PBEsol+SOC gives Ba2CoPO6 [Fm-3m] (spins ferromagnetic) a DOS within ~0.4 eV of EF of 0.418 states/eV per atom, a highest spin moment of any atom of 2.748 μ_B and a maximum absolute local orbital moment of 0.148 μ_B.
HSE06 hybrid DFT gives CdMnSi [No. 129] (remark: not the ground state) a net spin moment of 1.34 μ_B/atom.
DFT (PBEsol) gives Ni5Pd [No. 123] a K0 of 222 GPa.
r2SCAN meta-GGA predicts that Mn5B6 [No. 65] (no spin) has a DOS within ~0.4 eV of EF of 0.937 states/eV per atom and an energy difference ΔE with respect to the ferromagnetically initialised state of 535.9 meV per Mn atom.